First-principles data

Calculations on CoPtNiSi₃(11-20) surface (R3m) (5.6 Å thick film) with DFT-r2SCAN yield a nearest-neighbor distance averaged over all atoms of 2.267 angstrom and a minimum distance between any two atoms of 2.181 angstrom.